DD-PBE0 on HSE06 geometries predicts that a Si–O defect pair (Si_Hf–Oᵢ) in ferroelectric orthorhombic hafnia (charge +1, spin 1/2, about C1 symmetry, nucleus: Hf with 8 O at 2.03 to 2.87 Å, 2.87 Å from the atom with the most spin) (remark: the electron may be partly the host's own; the isotropic part lacks core polarization) has a Hf-177 isotropic HFCC of -0.66 MHz and a ¹⁷⁷Hf dipolar HFC A_dip (A∥ = A_iso + 2A_dip) of 1.04 MHz.